[optB88-vdW//rev-vdW-DF2] SiH2CH3 adsorbed on Si-terminated tetragonal WSi2(112) precovered with 8.0 Cl per nm², 1.24 nm² cell (remark: the same calculation in rev-vdW-DF2 missed its lab check on clean surfaces; the surface itself rearranges; the layer rearranges into a higher form than its reference, and a lower one may exist; the layer has a lower arrangement that the search missed; may include a further rebuilding of the surface): formation energy (against CH4(g), SiH4(g) and H2(g)) = -0.04 eV
[HISS] interstitial O near the interface of Al2O3 on Al0.25Ga0.75N(0001), 3.8 Å into the amorphous Al2O3 from interface 1, the Ga face, (0001), of Al0.25Ga0.75N against Al2O3, bonded to 2 Al + 1 O at charge 0, bonded to 3 Al at charge -2, Fermi level at the VBM of Al0.25Ga0.75N, against O2 molecules (remark: one site in one model; not checked against measurements): formation energy (charge 0) = 0.44 eV, formation energy (charge -1) = 2.67 eV, formation energy (charge -2) = 4.31 eV
[HISS] chlorine incorporated in place of oxygen in an amorphous In-Ga-O network (In-to-Ga ratio of 1 to 5), mean over sites, Fermi level at the conduction band minimum, against ½Cl2 and ½O2 (remark: a learned potential made the glass; not checked against measurements; some of its traps are shallow in r2SCAN, and may ionise in a larger cell): formation energy (charge -1) = 3.40 eV
[RPBE//rev-vdW-DF2] atomic O adsorbed on Ir(211) precovered with 1.6 (MeCp) per nm², 1.82 nm² cell (remark: the same calculation in rev-vdW-DF2 missed its lab check on clean surfaces): formation energy (against H2O(g) and H2(g)) = 0.08 eV
[optB88-vdW//rev-vdW-DF2] PO on Rh(100) (remark: the same calculation in rev-vdW-DF2 missed its lab check): formation energy (against H2O(g), PH3(g) and H2(g)) = -2.70 eV
[HISS] O interstitial near the amorphous Al₂O₃/amorphous In₃GaZn₂O₈ interface, 2.5 Å into the amorphous In3GaZn2O8 from interface 2, bonded to 1 Ga + 2 In + 1 Zn at charge +1, bonded to 3 In + 1 Zn at charge -2, Fermi level at the VBM of amorphous In3GaZn2O8, against O2 molecules (remark: one site in one model; not converged with the cell's size; not checked against measurements): formation energy (charge -1) = 4.11 eV
[HISS] Ga vacancy near the interface of a HfO₂ layer on a GaAs(110) substrate, 5.0 Å into the GaAs from interface 2, the lower (110) face of GaAs against HfO2, at a site bonded to 4 As, Fermi level at the VBM of GaAs, against α-Ga (remark: one site in one model; the defect moves or rebonds away from this site; a hybrid's energy for a metal is a doubtful reference; not checked against measurements): formation energy (charge +3) = 3.19 eV, formation energy (charge +2) = 3.65 eV, formation energy (charge +1) = 3.48 eV, formation energy (charge 0) = 4.59 eV
[RPBE//rev-vdW-DF2] SiH₃SiH₂ adsorbed on the Mo(110) surface with 2.3 preadsorbed acetylacetonate ligands per nm², 1.75 nm² cell, acac: acetylacetonate (remark: the same calculation in rev-vdW-DF2 missed its lab check on clean surfaces; an adsorbed state may be short-lived; the layer has a lower arrangement that the search missed): formation energy (against SiH4(g) and H2(g)) = -0.87 eV
[RPBE//rev-vdW-DF2] H* on Al-terminated Al₃Ti(110) with N(CH₃)₂* preadsorbed at a coverage of 3.6 nm⁻², 1.4 nm² cell (remark: the same calculation in rev-vdW-DF2 missed its lab check on clean surfaces): formation energy (against H2(g)) = -0.21 eV, change in adsorption energy from the clean surface (positive if weaker) = -0.22 eV
[rev-vdW-DF2] Mo(NH₃)P adsorbed on the Mo/N-terminated (001) surface of β-Mo₂N (remark: this method missed its lab check): formation energy (against Mo(s), NH3(g), PH3(g) and H2(g)) = -2.00 eV
[r²SCAN+rVV10//rev-vdW-DF2] atomic H adsorbed on Al/Ni-terminated NiAl(110) precovered with 22.4 Ni per nm², 0.94 nm² cell (remark: the same calculation in rev-vdW-DF2 missed its lab check on clean surfaces; may include the slab's own magnetism): formation energy (against H2(g)) = -0.68 eV, change in adsorption energy from the clean surface (positive if weaker) = -0.23 eV
[RPBE//rev-vdW-DF2] SiH₃/Si-terminated Mo₃Si(110) with an Mo precoverage of 17.7 nm⁻², 1.35 nm² cell (remark: the same calculation in rev-vdW-DF2 missed its lab check on clean surfaces; an adsorbed state may be short-lived): formation energy (against SiH4(g) and H2(g)) = -0.70 eV, change in adsorption energy from the clean surface (positive if weaker) = -0.03 eV
[r²SCAN+rVV10//rev-vdW-DF2] SiH₃ adsorbed on Ni-terminated δ-Ni₂Si(100) (axes b < a < c) precovered with 13.4 Si per nm², 1.05 nm² cell (remark: the same calculation in rev-vdW-DF2 missed its lab check on clean surfaces; the surface itself rearranges): formation energy (against SiH4(g) and H2(g)) = -1.16 eV, change in adsorption energy from the clean surface (positive if weaker) = 1.04 eV
[optB88-vdW//rev-vdW-DF2] SiH₃SiHSiH₃/Si-terminated TaSi₂(101̄2) with an F precoverage of 15.7 nm⁻², 1.53 nm² cell (remark: the same calculation in rev-vdW-DF2 missed its lab check on clean surfaces; the surface itself rearranges; the layer rearranges into a lower form than its reference; the search may have missed a lower arrangement of the layer; may include a further rebuilding of the surface): formation energy (against SiH4(g) and H2(g)) = -0.28 eV
[rev-vdW-DF2] Al(CH3CH(CH2)CH3)2 adsorbed on Al-terminated D023-ZrAl3(110) (remark: this method missed its lab check; some starts fell apart, so it may be short-lived): formation energy (against Al(s), CH4(g) and H2(g)) = 4.06 eV
[DFT (r2SCAN)] lanthanum substituting for silicon near the interface of amorphous La₂O₃ on amorphous SiO₂, 0.6 Å into the amorphous SiO2 from interface 1, at a site bonded to 4 O, Fermi level at the VBM of amorphous La2O3, against double hcp La and Si (remark: one site in one model; not checked against measurements): formation energy (charge -1) = 1.49 eV
[RPBE//rev-vdW-DF2] CH₂CHCH on the Al/Rh-terminated (110) surface of RhAl at an initial Al(CH₃) coverage of 4.0 nm⁻², 1.01 nm² cell (remark: the same calculation in rev-vdW-DF2 missed its lab check on clean surfaces): formation energy (against CH4(g) and H2(g)) = 4.59 eV, change in adsorption energy from the clean surface (positive if weaker) = 0.29 eV
[DD-PBE0] H_i in a-In-Ta-O (In:Ta = 5:1), mean over sites, Fermi level at the conduction band minimum, against ½H2 (remark: a learned potential made the glass; not checked against measurements; single trapped electrons weren't searched, and may be lower in hybrids): formation energy (charge +1) = -0.33 eV, formation energy (charge -1, counting only the hydride at -1) = 0.75 eV
[optB88-vdW//rev-vdW-DF2] SiH3SiHSiH3 adsorbed on Si-terminated tetragonal MoSi2(112) precovered with 4.0 N(CH3)2 per nm², 1.24 nm² cell (remark: the same calculation in rev-vdW-DF2 missed its lab check on clean surfaces): formation energy (against SiH4(g) and H2(g)) = -0.11 eV, change in adsorption energy from the clean surface (positive if weaker) = 1.01 eV
[hybrid DFT (HSE06)] interstitial O near the HfO₂/Si(001) interface, 0.7 Å into the Si from interface 1, the upper (001) face of Si against HfO2, bonded to 2 Hf + 1 Si at charge 0, bonded to 3 Hf at charge -2, Fermi level at the VBM of Si, against O2 molecules (remark: one site in one model; the defect moves or rebonds away from this site; not checked against measurements): formation energy (charge 0) = -4.00 eV
[DD-PBE0] O_i in a-In-Zn-O (In:Zn = 1:3), at a site where it rests at charge 0 as a peroxide ion, with O bonded to Zn at 2.01 Å, Zn at 2.09 Å, In at 2.21 Å, and O bonded to Zn at 1.97 Å, In at 2.15 Å, Fermi level at the conduction band minimum, against ½O2 (remark: a learned potential made the glass; not checked against measurements, and a related check on crystals missed; a single hole may be bound too weakly; one site in one model): formation energy (charge -1) = 0.48 eV
[DFT (r2SCAN)] nitrogen substituting for oxygen near the interface of amorphous SiO₂ on amorphous InGaZnO₄, 6.5 Å into the amorphous InGaZnO4 from interface 1, at a site bonded to 1 Ga + 1 In + 1 Zn, Fermi level at the VBM of amorphous InGaZnO4, against N2 molecules and O2 molecules (remark: one site in one model; includes a wider rearrangement of the stack; its depth differs with its charge; not checked against measurements): formation energy (charge +1) = 3.57 eV
[rev-vdW-DF2] adsorbed Al atom on Al-precovered Ru(0001), precoverage 13.8 × 10¹⁴ cm⁻², 1.02 nm² cell (remark: this method missed its lab check on clean surfaces; the surface itself rearranges): formation energy (against Al(s)) = -0.36 eV, change in adsorption energy from the clean surface (positive if weaker) = 0.47 eV
[HISS] O vacancy in amorphous In2O3 (in cells of 150 atoms), mean over sites, Fermi level at the conduction band minimum, against ½O2 (remark: a learned potential made the glass; not checked against measurements; some of its traps are shallow in r2SCAN, and may ionise in a larger cell): formation energy (charge 0) = 3.57 eV